Relaxed structures from a DFT study of an adlayer of CN on Al/Ru-terminated RuAl(110)

They can include metastable forms and reference structures, such as a clean host or a free molecule. Learned potentials proposed many of the starting structures, and made any amorphous part.

A slab (Al32C6N6Ru32), relaxed in rev-vdW-DF2 with the first 32 atoms held:
76
Lattice="10.3674 0 0 -3.4558 9.7744 0 0 0 22.5" pbc="T T F"
Ru 0.864 1.222 6
Al 3.456 1.222 6
Ru 6.048 1.222 6
Al 8.639 1.222 6
Al 0 3.665 6
Ru 2.592 3.665 6
Al 5.184 3.665 6
Ru 7.776 3.665 6
Ru -0.864 6.109 6
Al 1.728 6.109 6
Ru 4.32 6.109 6
Al 6.912 6.109 6
Al -1.728 8.553 6
Ru 0.864 8.553 6
Al 3.456 8.553 6
Ru 6.048 8.553 6
Al 0 0 8.116
Ru 2.592 0 8.116
Al 5.184 0 8.116
Ru 7.776 0 8.116
Ru -0.864 2.444 8.116
Al 1.728 2.444 8.116
Ru 4.32 2.444 8.116
Al 6.912 2.444 8.116
Al -1.728 4.887 8.116
Ru 0.864 4.887 8.116
Al 3.456 4.887 8.116
Ru 6.048 4.887 8.116
Ru -2.592 7.331 8.116
Al 0 7.331 8.116
Ru 2.592 7.331 8.116
Al 5.184 7.331 8.116
Al 8.644 1.225 10.148
Ru 0.849 1.217 10.227
Al 3.447 1.241 10.205
Ru 6.041 1.206 10.244
Al 5.168 3.638 10.223
Al -0.006 3.682 10.199
Ru 2.579 3.679 10.246
Ru 7.788 3.651 10.229
Ru -0.857 6.131 10.23
Al 1.727 6.127 10.211
Al 6.924 6.091 10.159
Al 3.458 8.519 10.221
Ru 6.061 8.522 10.236
Al -1.72 8.577 10.201
Ru 4.32 6.102 10.263
Ru 0.864 8.572 10.251
Al 10.257 0.09 12.344
Al 1.721 2.448 12.285
Ru 9.444 2.485 12.298
Ru 6.145 4.762 12.296
Al 3.374 4.872 12.339
Al -1.73 4.969 12.338
Ru -2.585 7.351 12.283
Al -0.04 7.45 12.305
Al 1.808 9.731 12.33
Ru 4.321 9.745 12.291
Ru 4.279 2.408 12.401
Al 6.923 2.361 12.357
Al 5.287 7.125 12.398
Ru 2.586 7.301 12.407
Ru 2.487 0.05 12.517
Ru 0.808 4.885 12.516
C 4.946 4.275 13.723
C 4.185 8.447 13.698
C 3.835 0.678 13.773
C 0.376 3.463 13.819
C 1.078 6.335 13.788
C -2.12 8.869 13.802
N 3.851 3.913 14.148
N 4.155 7.289 14.124
N 4.938 0.97 14.213
N 1.078 7.463 14.251
N 0.002 2.535 14.495
N -2.873 8.175 14.451

A slab (Al32C6N6Ru32), relaxed in rev-vdW-DF2 with the first 32 atoms held:
76
Lattice="10.3674 0 0 -3.4558 9.7744 0 0 0 22.5" pbc="T T F"
Ru 0.864 1.222 6
Al 3.456 1.222 6
Ru 6.048 1.222 6
Al 8.639 1.222 6
Al 0 3.665 6
Ru 2.592 3.665 6
Al 5.184 3.665 6
Ru 7.776 3.665 6
Ru -0.864 6.109 6
Al 1.728 6.109 6
Ru 4.32 6.109 6
Al 6.912 6.109 6
Al -1.728 8.553 6
Ru 0.864 8.553 6
Al 3.456 8.553 6
Ru 6.048 8.553 6
Al 0 0 8.116
Ru 2.592 0 8.116
Al 5.184 0 8.116
Ru 7.776 0 8.116
Ru -0.864 2.444 8.116
Al 1.728 2.444 8.116
Ru 4.32 2.444 8.116
Al 6.912 2.444 8.116
Al -1.728 4.887 8.116
Ru 0.864 4.887 8.116
Al 3.456 4.887 8.116
Ru 6.048 4.887 8.116
Ru -2.592 7.331 8.116
Al 0 7.331 8.116
Ru 2.592 7.331 8.116
Al 5.184 7.331 8.116
Al 6.913 6.115 10.147
Ru 0.88 1.215 10.247
Al 3.472 1.228 10.211
Al 8.659 1.219 10.204
Al -0.021 3.642 10.222
Al 5.151 3.656 10.22
Ru 7.763 3.654 10.244
Ru -0.882 6.116 10.228
Al 1.707 6.116 10.157
Ru 4.286 6.111 10.236
Ru 6.048 8.537 10.227
Al -1.711 8.552 10.2
Ru 0.881 8.567 10.23
Al 3.475 8.567 10.202
Ru 6.065 1.228 10.251
Ru 2.584 3.664 10.263
Al 5.307 0.002 12.304
Al 1.741 2.363 12.34
Al 6.843 2.505 12.33
Ru 0.712 4.94 12.296
Ru 6.02 4.879 12.29
Ru -2.537 7.288 12.299
Ru 2.603 7.342 12.285
Al 5.303 7.256 12.344
Al 0.073 7.358 12.336
Al -3.452 9.77 12.284
Ru 4.293 2.429 12.409
Ru 9.483 2.393 12.401
Al 3.228 4.917 12.396
Al 8.558 4.871 12.356
Ru -0.851 9.723 12.516
Ru 4.399 9.692 12.516
C 0.649 3.647 13.722
C 4.84 4.316 13.697
C 3.883 0.684 13.789
C 7.997 1.398 13.772
C 3.889 8.285 13.799
C -2.048 8.843 13.818
N 0.675 2.495 14.149
N 3.758 3.906 14.125
N 7.91 2.536 14.211
N 4.946 1.062 14.251
N 3.497 7.337 14.446
N -2.802 8.183 14.492

A slab (Al32C6N6Ru32), relaxed in rev-vdW-DF2 with the first 32 atoms held:
76
Lattice="10.3674 0 0 -3.4558 9.7744 0 0 0 22.5" pbc="T T F"
Ru 0.864 1.222 6
Al 3.456 1.222 6
Ru 6.048 1.222 6
Al 8.639 1.222 6
Al 0 3.665 6
Ru 2.592 3.665 6
Al 5.184 3.665 6
Ru 7.776 3.665 6
Ru -0.864 6.109 6
Al 1.728 6.109 6
Ru 4.32 6.109 6
Al 6.912 6.109 6
Al -1.728 8.553 6
Ru 0.864 8.553 6
Al 3.456 8.553 6
Ru 6.048 8.553 6
Al 0 0 8.116
Ru 2.592 0 8.116
Al 5.184 0 8.116
Ru 7.776 0 8.116
Ru -0.864 2.444 8.116
Al 1.728 2.444 8.116
Ru 4.32 2.444 8.116
Al 6.912 2.444 8.116
Al -1.728 4.887 8.116
Ru 0.864 4.887 8.116
Al 3.456 4.887 8.116
Ru 6.048 4.887 8.116
Ru -2.592 7.331 8.116
Al 0 7.331 8.116
Ru 2.592 7.331 8.116
Al 5.184 7.331 8.116
Al 3.468 8.549 10.119
Ru 0.868 1.212 10.247
Al 3.464 1.224 10.221
Ru 6.045 1.229 10.249
Al 8.642 1.228 10.223
Al -0.021 3.655 10.204
Al 5.155 3.654 10.221
Ru 7.761 3.655 10.25
Ru -0.849 6.109 10.225
Al 1.72 6.109 10.207
Ru 4.304 6.109 10.235
Al 6.931 6.119 10.162
Al -1.705 8.547 10.198
Ru 6.062 8.54 10.234
Ru 0.891 8.569 10.228
Ru 2.57 3.666 10.259
Al 10.327 0.045 12.307
Al 1.759 2.359 12.328
Al 6.852 2.502 12.325
Al 3.312 4.885 12.318
Ru 6.015 4.886 12.312
Al 8.562 4.928 12.322
Ru -2.563 7.318 12.306
Al 0.005 7.383 12.263
Ru 2.689 7.373 12.314
Ru 4.367 9.652 12.319
Al 1.858 9.756 12.336
Ru 4.295 2.429 12.416
Ru -0.86 2.482 12.391
Al 5.254 7.27 12.412
Ru 0.748 4.97 12.534
Ru -0.863 9.722 12.517
C 7.994 1.247 13.657
C 4.84 4.311 13.731
C 3.88 0.661 13.784
C 0.609 3.485 13.786
C 1.473 6.282 13.812
C -2.138 8.936 13.795
N 7.923 2.39 14.114
N 3.758 3.901 14.148
N 4.954 1.045 14.221
N 0.683 2.355 14.238
N 7.325 8.417 14.412
N 2.019 7.118 14.496

A slab (Al32C6N6Ru32), relaxed in rev-vdW-DF2 with the first 32 atoms held:
76
Lattice="10.3674 0 0 -3.4558 9.7744 0 0 0 22.5" pbc="T T F"
Ru 0.864 1.222 6
Al 3.456 1.222 6
Ru 6.048 1.222 6
Al 8.639 1.222 6
Al 0 3.665 6
Ru 2.592 3.665 6
Al 5.184 3.665 6
Ru 7.776 3.665 6
Ru -0.864 6.109 6
Al 1.728 6.109 6
Ru 4.32 6.109 6
Al 6.912 6.109 6
Al -1.728 8.553 6
Ru 0.864 8.553 6
Al 3.456 8.553 6
Ru 6.048 8.553 6
Al 0 0 8.116
Ru 2.592 0 8.116
Al 5.184 0 8.116
Ru 7.776 0 8.116
Ru -0.864 2.444 8.116
Al 1.728 2.444 8.116
Ru 4.32 2.444 8.116
Al 6.912 2.444 8.116
Al -1.728 4.887 8.116
Ru 0.864 4.887 8.116
Al 3.456 4.887 8.116
Ru 6.048 4.887 8.116
Ru -2.592 7.331 8.116
Al 0 7.331 8.116
Ru 2.592 7.331 8.116
Al 5.184 7.331 8.116
Ru 0.865 1.213 10.221
Al 3.449 1.206 10.197
Al 8.629 1.206 10.206
Ru 6.036 1.253 10.245
Al 0.014 3.637 10.207
Ru 2.601 3.669 10.222
Al 5.185 3.697 10.199
Ru 7.783 3.664 10.249
Ru -0.858 6.07 10.244
Al 1.73 6.118 10.16
Ru 4.328 6.125 10.237
Al 6.919 6.11 10.185
Al -1.728 8.517 10.228
Ru 6.044 8.537 10.25
Ru 0.857 8.562 10.217
Al 3.459 8.589 10.228
Al 5.125 0.103 12.323
Al 1.801 2.304 12.326
Ru 4.275 2.545 12.298
Al 6.822 2.538 12.289
Al -1.622 4.778 12.306
Ru 0.926 4.834 12.307
Al 3.396 5.084 12.336
Al 0.015 7.245 12.313
Ru 2.504 7.449 12.32
Ru -0.828 9.695 12.317
Al 6.88 9.759 12.27
Ru 7.776 0.064 12.408
Al 5.225 7.368 12.357
Ru -0.776 2.403 12.523
Ru 5.994 4.946 12.507
Ru -2.577 7.315 12.461
C 8.214 1.806 13.758
C 0.37 3.359 13.823
C 4.817 4.016 13.802
C 7.35 5.514 13.77
C 3.676 7.985 13.76
C -2.248 8.755 13.777
N 7.086 1.548 14.163
N -1.899 5.756 14.2
N 4.764 8.375 14.178
N 4.108 3.313 14.489
N 1.056 4.096 14.497
N -1.945 9.708 14.455

A slab (Al32C8N8Ru32), relaxed in rev-vdW-DF2 with the first 32 atoms held:
80
Lattice="10.3674 0 0 -3.4558 9.7744 0 0 0 22.5" pbc="T T F"
Ru 0.864 1.222 6
Al 3.456 1.222 6
Ru 6.048 1.222 6
Al 8.639 1.222 6
Al 0 3.665 6
Ru 2.592 3.665 6
Al 5.184 3.665 6
Ru 7.776 3.665 6
Ru -0.864 6.109 6
Al 1.728 6.109 6
Ru 4.32 6.109 6
Al 6.912 6.109 6
Al -1.728 8.553 6
Ru 0.864 8.553 6
Al 3.456 8.553 6
Ru 6.048 8.553 6
Al 0 0 8.116
Ru 2.592 0 8.116
Al 5.184 0 8.116
Ru 7.776 0 8.116
Ru -0.864 2.444 8.116
Al 1.728 2.444 8.116
Ru 4.32 2.444 8.116
Al 6.912 2.444 8.116
Al -1.728 4.887 8.116
Ru 0.864 4.887 8.116
Al 3.456 4.887 8.116
Ru 6.048 4.887 8.116
Ru -2.592 7.331 8.116
Al 0 7.331 8.116
Ru 2.592 7.331 8.116
Al 5.184 7.331 8.116
Ru 0.863 1.212 10.246
Al 3.47 1.231 10.196
Ru 6.057 1.226 10.246
Al 8.643 1.239 10.196
Al -0.004 3.649 10.196
Ru 2.582 3.661 10.245
Al 5.169 3.656 10.196
Ru 7.776 3.676 10.246
Ru -0.855 6.113 10.246
Al 1.731 6.126 10.196
Ru 4.319 6.099 10.245
Al 6.926 6.118 10.196
Al -1.743 8.544 10.196
Al 3.452 8.536 10.196
Ru 6.038 8.548 10.246
Ru 0.864 8.563 10.246
Al 10.275 0.02 12.285
Al 1.777 2.364 12.285
Al 6.862 2.523 12.285
Al -1.636 4.867 12.285
Al 3.364 4.907 12.284
Al 5.233 7.251 12.284
Al -0.05 7.412 12.284
Al 1.82 9.755 12.284
Ru -0.864 2.444 12.399
Ru 4.319 2.444 12.399
Ru -2.592 7.331 12.399
Ru 2.592 7.331 12.399
Ru 2.591 0.001 12.466
Ru 7.775 0.001 12.466
Ru 0.864 4.887 12.466
Ru 6.048 4.887 12.466
C 3.886 0.665 13.748
C 7.971 1.443 13.749
C 0.668 3.445 13.749
C 4.753 4.221 13.748
C 7.342 5.552 13.748
C 1.059 6.33 13.748
C 4.124 8.332 13.748
C -2.159 9.11 13.749
N 4.936 1.045 14.234
N 0.657 2.329 14.235
N 7.979 2.559 14.235
N 3.704 3.84 14.234
N -1.976 5.934 14.234
N 4.115 7.216 14.233
N 1.07 7.446 14.234
N 7.159 8.728 14.234

A slab (Al32C8N8Ru32), relaxed in rev-vdW-DF2 with the first 32 atoms held:
80
Lattice="10.3674 0 0 -3.4558 9.7744 0 0 0 22.5" pbc="T T F"
Ru 0.864 1.222 6
Al 3.456 1.222 6
Ru 6.048 1.222 6
Al 8.639 1.222 6
Al 0 3.665 6
Ru 2.592 3.665 6
Al 5.184 3.665 6
Ru 7.776 3.665 6
Ru -0.864 6.109 6
Al 1.728 6.109 6
Ru 4.32 6.109 6
Al 6.912 6.109 6
Al -1.728 8.553 6
Ru 0.864 8.553 6
Al 3.456 8.553 6
Ru 6.048 8.553 6
Al 0 0 8.116
Ru 2.592 0 8.116
Al 5.184 0 8.116
Ru 7.776 0 8.116
Ru -0.864 2.444 8.116
Al 1.728 2.444 8.116
Ru 4.32 2.444 8.116
Al 6.912 2.444 8.116
Al -1.728 4.887 8.116
Ru 0.864 4.887 8.116
Al 3.456 4.887 8.116
Ru 6.048 4.887 8.116
Ru -2.592 7.331 8.116
Al 0 7.331 8.116
Ru 2.592 7.331 8.116
Al 5.184 7.331 8.116
Ru 0.864 1.216 10.242
Al 3.47 1.227 10.2
Ru 6.053 1.222 10.239
Al 8.64 1.233 10.194
Al 0.006 3.665 10.166
Ru 2.588 3.654 10.244
Al 5.176 3.657 10.199
Ru 7.787 3.679 10.23
Ru -0.859 6.114 10.248
Al 1.731 6.122 10.193
Ru 4.317 6.097 10.247
Al 6.921 6.114 10.202
Al -1.752 8.54 10.196
Al 3.459 8.546 10.229
Ru 0.862 8.558 10.242
Ru 6.031 8.551 10.252
Al 10.252 0.027 12.275
Al 1.787 2.361 12.296
Al 6.885 2.502 12.251
Al -1.647 4.868 12.287
Al 3.367 4.893 12.285
Al 5.232 7.238 12.273
Al -0.059 7.41 12.287
Al 1.798 9.741 12.274
Ru 4.329 2.432 12.398
Ru 9.462 2.436 12.422
Ru 2.579 7.311 12.39
Ru 7.764 7.316 12.407
Ru 7.755 0.02 12.488
Ru 0.846 4.865 12.454
Ru 6.067 4.851 12.496
Ru -0.902 9.761 12.455
C 3.845 0.637 13.734
C 1.057 6.315 13.729
C 4.118 8.307 13.712
C -2.202 9.108 13.74
C 8.242 1.795 13.844
C 0.667 3.446 13.761
C 4.75 4.202 13.766
C 7.348 5.548 13.78
N 4.899 1.017 14.206
N 3.687 3.836 14.232
N 4.125 7.191 14.201
N 1.036 7.423 14.232
N 7.11 8.735 14.22
N 0.67 2.344 14.269
N -1.982 5.955 14.27
N 7.638 1.286 14.744

A slab (Al32C8N8Ru32), relaxed in rev-vdW-DF2 with the first 32 atoms held:
80
Lattice="10.3674 0 0 -3.4558 9.7744 0 0 0 22.5" pbc="T T F"
Ru 0.864 1.222 6
Al 3.456 1.222 6
Ru 6.048 1.222 6
Al 8.639 1.222 6
Al 0 3.665 6
Ru 2.592 3.665 6
Al 5.184 3.665 6
Ru 7.776 3.665 6
Ru -0.864 6.109 6
Al 1.728 6.109 6
Ru 4.32 6.109 6
Al 6.912 6.109 6
Al -1.728 8.553 6
Ru 0.864 8.553 6
Al 3.456 8.553 6
Ru 6.048 8.553 6
Al 0 0 8.116
Ru 2.592 0 8.116
Al 5.184 0 8.116
Ru 7.776 0 8.116
Ru -0.864 2.444 8.116
Al 1.728 2.444 8.116
Ru 4.32 2.444 8.116
Al 6.912 2.444 8.116
Al -1.728 4.887 8.116
Ru 0.864 4.887 8.116
Al 3.456 4.887 8.116
Ru 6.048 4.887 8.116
Ru -2.592 7.331 8.116
Al 0 7.331 8.116
Ru 2.592 7.331 8.116
Al 5.184 7.331 8.116
Ru 0.868 1.219 10.203
Ru 6.044 1.224 10.203
Ru 2.588 3.668 10.203
Ru 7.779 3.663 10.203
Ru -0.868 6.112 10.203
Ru 4.323 6.106 10.202
Ru 0.867 8.55 10.202
Ru 6.044 8.555 10.202
Al 3.456 1.222 10.259
Al 8.639 1.222 10.259
Al 0 3.666 10.26
Al 5.183 3.666 10.259
Al 1.727 6.109 10.259
Al 6.911 6.109 10.26
Al -1.728 8.553 10.26
Al 3.456 8.553 10.259
Al 0 0 12.178
Al 5.183 0.001 12.178
Al 1.727 2.444 12.178
Al 6.911 2.443 12.179
Al -1.728 4.888 12.178
Al 3.455 4.888 12.178
Al -0.001 7.331 12.178
Al 5.183 7.331 12.178
Ru 7.745 0.021 12.446
Ru -0.835 2.422 12.446
Ru 4.288 2.466 12.446
Ru 0.833 4.909 12.447
Ru 6.078 4.865 12.446
Ru 2.622 7.31 12.446
Ru 7.744 7.352 12.447
Ru -0.834 9.753 12.447
C 6.54 0.873 13.703
C 0.371 1.57 13.704
C 3.084 3.317 13.705
C 7.282 4.014 13.704
C -0.372 5.761 13.705
C 3.827 6.458 13.703
C 6.539 8.204 13.705
C 0.371 8.901 13.705
N 1.342 0.884 13.945
N 5.569 1.56 13.944
N 8.253 3.328 13.947
N 2.113 4.003 13.947
N 4.797 5.77 13.944
N -1.343 6.447 13.946
N 1.342 8.214 13.947
N 5.569 8.891 13.947

A slab (Al32C8N8Ru32), relaxed in rev-vdW-DF2 with the first 32 atoms held:
80
Lattice="10.3674 0 0 -3.4558 9.7744 0 0 0 22.5" pbc="T T F"
Ru 0.864 1.222 6
Al 3.456 1.222 6
Ru 6.048 1.222 6
Al 8.639 1.222 6
Al 0 3.665 6
Ru 2.592 3.665 6
Al 5.184 3.665 6
Ru 7.776 3.665 6
Ru -0.864 6.109 6
Al 1.728 6.109 6
Ru 4.32 6.109 6
Al 6.912 6.109 6
Al -1.728 8.553 6
Ru 0.864 8.553 6
Al 3.456 8.553 6
Ru 6.048 8.553 6
Al 0 0 8.116
Ru 2.592 0 8.116
Al 5.184 0 8.116
Ru 7.776 0 8.116
Ru -0.864 2.444 8.116
Al 1.728 2.444 8.116
Ru 4.32 2.444 8.116
Al 6.912 2.444 8.116
Al -1.728 4.887 8.116
Ru 0.864 4.887 8.116
Al 3.456 4.887 8.116
Ru 6.048 4.887 8.116
Ru -2.592 7.331 8.116
Al 0 7.331 8.116
Ru 2.592 7.331 8.116
Al 5.184 7.331 8.116
Ru 0.865 1.221 10.209
Ru 6.041 1.222 10.201
Ru 2.599 3.666 10.201
Ru 7.774 3.667 10.209
Ru -0.866 6.116 10.201
Ru 4.322 6.107 10.196
Ru 6.05 8.546 10.201
Ru 0.861 8.555 10.196
Al 3.453 1.219 10.263
Al 8.633 1.213 10.253
Al 0.007 3.675 10.253
Al 5.187 3.669 10.263
Al 1.727 6.108 10.257
Al 6.91 6.106 10.263
Al -1.726 8.557 10.263
Al 3.457 8.554 10.257
Al 6.913 2.426 12.171
Al 1.728 2.462 12.171
Al -1.711 4.894 12.171
Al 3.432 4.919 12.18
Al 0.037 7.319 12.18
Al 5.147 7.344 12.18
Al 1.752 9.744 12.18
Al 6.894 9.77 12.171
Ru 0.869 4.895 12.412
Ru 2.592 7.332 12.392
Ru 4.315 9.769 12.412
Ru -0.864 2.445 12.463
Ru 4.32 2.445 12.481
Ru 6.029 4.902 12.46
Ru -2.591 7.332 12.481
Ru -0.845 9.763 12.46
C 0.362 1.578 13.712
C 5.553 1.568 13.721
C 3.088 3.321 13.721
C 8.278 3.312 13.712
C 4.815 5.76 13.71
C -1.354 6.462 13.721
C 6.539 8.202 13.721
C 0.37 8.904 13.71
N 6.52 0.872 13.934
N 2.121 4.018 13.935
N -0.375 5.783 13.935
N 3.836 6.453 13.908
N 1.349 8.212 13.908
N 5.56 8.882 13.935
N 1.326 0.897 13.976
N 7.316 3.993 13.975

A slab (Al32C9N9Ru32), relaxed in rev-vdW-DF2 with the first 32 atoms held:
82
Lattice="10.3674 0 0 -3.4558 9.7744 0 0 0 22.5" pbc="T T F"
Ru 0.864 1.222 6
Al 3.456 1.222 6
Ru 6.048 1.222 6
Al 8.639 1.222 6
Al 0 3.665 6
Ru 2.592 3.665 6
Al 5.184 3.665 6
Ru 7.776 3.665 6
Ru -0.864 6.109 6
Al 1.728 6.109 6
Ru 4.32 6.109 6
Al 6.912 6.109 6
Al -1.728 8.553 6
Ru 0.864 8.553 6
Al 3.456 8.553 6
Ru 6.048 8.553 6
Al 0 0 8.116
Ru 2.592 0 8.116
Al 5.184 0 8.116
Ru 7.776 0 8.116
Ru -0.864 2.444 8.116
Al 1.728 2.444 8.116
Ru 4.32 2.444 8.116
Al 6.912 2.444 8.116
Al -1.728 4.887 8.116
Ru 0.864 4.887 8.116
Al 3.456 4.887 8.116
Ru 6.048 4.887 8.116
Ru -2.592 7.331 8.116
Al 0 7.331 8.116
Ru 2.592 7.331 8.116
Al 5.184 7.331 8.116
Ru 6.032 1.233 10.192
Al 8.631 1.205 10.241
Ru 2.57 3.639 10.239
Al 0.008 3.66 10.235
Ru 7.761 3.673 10.181
Ru -0.852 6.113 10.168
Ru 4.334 6.135 10.22
Al -1.719 8.555 10.235
Ru 0.87 8.553 10.18
Al 3.471 8.557 10.249
Ru 0.854 1.213 10.265
Al 3.444 1.227 10.258
Al 5.16 3.684 10.252
Al 1.742 6.099 10.261
Al 6.903 6.112 10.257
Ru 6.065 8.561 10.254
Al 8.634 4.893 12.124
Al 0.073 7.303 12.148
Al 6.865 2.479 12.159
Al 3.412 4.939 12.178
Al 1.77 9.751 12.162
Al 5.219 7.423 12.31
Al -3.354 9.668 12.315
Ru 7.766 0.031 12.4
Al 1.624 2.394 12.356
Ru 9.418 2.436 12.44
Ru 0.836 4.864 12.4
Ru 6.009 4.916 12.439
Ru 2.617 7.348 12.383
Ru 4.296 2.466 12.462
Ru -2.551 7.27 12.46
Ru -0.839 9.768 12.456
C -1.259 6.429 13.649
C 9.356 0.982 13.741
C 5.508 1.58 13.694
C 3.103 3.384 13.709
C 8.277 3.397 13.694
C 4.812 5.781 13.703
C 0.392 8.88 13.672
N 6.46 0.859 13.894
N 2.135 4.082 13.91
N 3.869 6.517 13.913
N 1.364 8.205 13.916
N 7.309 4.058 13.981
N -0.313 5.798 14.048
C 1.846 0.809 14.118
C 7.015 7.406 14.305
N 5.642 9.714 14.297
N 1.533 1.281 15.15
N 6.727 7.27 15.434

A slab (Al32C9N9Ru32), relaxed in rev-vdW-DF2 with the first 32 atoms held:
82
Lattice="10.3674 0 0 -3.4558 9.7744 0 0 0 22.5" pbc="T T F"
Ru 0.864 1.222 6
Al 3.456 1.222 6
Ru 6.048 1.222 6
Al 8.639 1.222 6
Al 0 3.665 6
Ru 2.592 3.665 6
Al 5.184 3.665 6
Ru 7.776 3.665 6
Ru -0.864 6.109 6
Al 1.728 6.109 6
Ru 4.32 6.109 6
Al 6.912 6.109 6
Al -1.728 8.553 6
Ru 0.864 8.553 6
Al 3.456 8.553 6
Ru 6.048 8.553 6
Al 0 0 8.116
Ru 2.592 0 8.116
Al 5.184 0 8.116
Ru 7.776 0 8.116
Ru -0.864 2.444 8.116
Al 1.728 2.444 8.116
Ru 4.32 2.444 8.116
Al 6.912 2.444 8.116
Al -1.728 4.887 8.116
Ru 0.864 4.887 8.116
Al 3.456 4.887 8.116
Ru 6.048 4.887 8.116
Ru -2.592 7.331 8.116
Al 0 7.331 8.116
Ru 2.592 7.331 8.116
Al 5.184 7.331 8.116
Ru 6.028 1.234 10.194
Al 8.625 1.206 10.242
Ru 2.565 3.641 10.236
Al 0.004 3.665 10.236
Al 5.157 3.686 10.249
Ru 7.758 3.674 10.181
Ru -0.853 6.116 10.171
Ru 4.332 6.137 10.227
Al -1.721 8.562 10.235
Ru 0.871 8.554 10.182
Al 3.47 8.563 10.25
Ru 0.846 1.219 10.252
Al 3.436 1.225 10.262
Al 1.736 6.098 10.261
Al 6.901 6.115 10.254
Ru 6.06 8.565 10.255
Al 8.632 4.897 12.126
Al 6.861 2.478 12.161
Al 3.408 4.925 12.177
Al 0.044 7.339 12.153
Al 1.734 9.768 12.168
Al 1.619 2.392 12.345
Al 5.231 7.431 12.32
Al -3.352 9.685 12.311
Ru 2.58 0.019 12.429
Ru 7.758 0.037 12.406
Ru 9.413 2.436 12.434
Ru 0.827 4.868 12.404
Ru 6.009 4.915 12.435
Ru -2.552 7.279 12.449
Ru 2.6 7.359 12.413
Ru 4.288 2.468 12.457
C -1.262 6.443 13.649
C 9.341 0.979 13.74
C 5.496 1.586 13.696
C 3.091 3.376 13.709
C 8.277 3.399 13.693
C 4.811 5.768 13.693
C 1.398 8.191 13.686
N 6.453 0.875 13.905
N 2.122 4.073 13.913
N 3.869 6.496 13.924
N 0.417 8.873 13.883
N 7.314 4.066 13.981
C 1.809 0.816 14.089
N -0.326 5.806 14.059
C 6.996 7.431 14.285
N 5.603 9.733 14.325
N 1.514 1.266 15.136
N 6.698 7.295 15.412

A slab (Al32C9N9Ru32), relaxed in rev-vdW-DF2 with the first 32 atoms held:
82
Lattice="10.3674 0 0 -3.4558 9.7744 0 0 0 22.5" pbc="T T F"
Ru 0.864 1.222 6
Al 3.456 1.222 6
Ru 6.048 1.222 6
Al 8.639 1.222 6
Al 0 3.665 6
Ru 2.592 3.665 6
Al 5.184 3.665 6
Ru 7.776 3.665 6
Ru -0.864 6.109 6
Al 1.728 6.109 6
Ru 4.32 6.109 6
Al 6.912 6.109 6
Al -1.728 8.553 6
Ru 0.864 8.553 6
Al 3.456 8.553 6
Ru 6.048 8.553 6
Al 0 0 8.116
Ru 2.592 0 8.116
Al 5.184 0 8.116
Ru 7.776 0 8.116
Ru -0.864 2.444 8.116
Al 1.728 2.444 8.116
Ru 4.32 2.444 8.116
Al 6.912 2.444 8.116
Al -1.728 4.887 8.116
Ru 0.864 4.887 8.116
Al 3.456 4.887 8.116
Ru 6.048 4.887 8.116
Ru -2.592 7.331 8.116
Al 0 7.331 8.116
Ru 2.592 7.331 8.116
Al 5.184 7.331 8.116
Ru 0.848 1.212 10.247
Al 3.435 1.218 10.249
Ru 6.029 1.228 10.189
Al 8.623 1.215 10.231
Ru 2.575 3.643 10.23
Al 0.007 3.669 10.25
Ru 7.755 3.67 10.18
Ru -0.856 6.111 10.172
Al 1.744 6.094 10.25
Ru 4.338 6.133 10.241
Al 6.902 6.119 10.231
Ru 0.871 8.55 10.188
Al -1.721 8.571 10.245
Ru 6.061 8.558 10.249
Al 5.164 3.683 10.269
Al 3.466 8.552 10.262
Al -1.691 4.893 12.129
Al 6.87 2.431 12.152
Al 3.435 4.889 12.196
Al 0.05 7.293 12.162
Al 1.716 9.765 12.17
Al 10.261 0.084 12.304
Al 1.64 2.371 12.309
Al 5.257 7.404 12.331
Ru 9.455 2.49 12.426
Ru 0.859 4.884 12.4
Ru 6.064 4.943 12.447
Ru 2.588 7.327 12.414
Ru -2.51 7.35 12.446
Ru -0.86 9.743 12.404
Ru 4.322 9.755 12.433
Ru 4.279 2.433 12.461
C 8.187 3.337 13.636
C 5.514 1.585 13.706
C 3.056 3.297 13.721
C 4.811 5.719 13.696
C -1.368 6.392 13.71
C 1.41 8.188 13.678
C -2.416 8.82 13.751
N 6.499 0.913 13.891
N 2.113 4.032 13.902
N 3.774 6.316 13.897
N 0.462 8.914 13.895
N -0.4 5.72 13.975
N 7.261 3.976 14.063
C 5.099 8.927 14.075
C -0.101 2.267 14.26
N 1.374 -0.001 14.41
N 5.421 8.465 15.109
N 0.15 2.345 15.403
